Computed values

Within optB88-vdW//rev-vdW-DF2, CHC* + O* → C2* + OH* on Mo(321) (remark: the same calculation in rev-vdW-DF2 missed its lab check) is found to have a ΔE‡ from the separately adsorbed reactants of 1.58 eV.